Calculations on SiO2 in P6222 with PBE+D3(BJ) yield an energy relative to the P3121 structure of 33.20 meV/atom.

With r2SCAN+D3(BJ), we obtain for rutile germanium dioxide in P42/mnm (remark: doubtful: it includes the strain energy of another functional's geometry) an energy relative to the P3121 structure of -116.5 meV/atom.

Calculations on orthorhombic selenium (Se) in Pbam with r2SCAN+D3(BJ) (remark: doubtful: it includes the strain energy of another functional's geometry) yield an energy relative to the P3121 structure of 144.4 meV/atom.

Calculations on trigonal Te in P3221 with DFT (PBEsol) yield an energy relative to the P3121 structure of 0.00 meV/atom.

Calculations on low-cristobalite aluminum phosphate in C2221 with DFT (r2SCAN) yield an energy relative to the P3121 structure of 6.45 meV/atom.

Calculations on hexagonal titanium dioxide (TiO2) in P6222 with SevenNet-l3i5 (machine-learned potential) yield an energy relative to the P3121 structure of 0.11 meV/atom.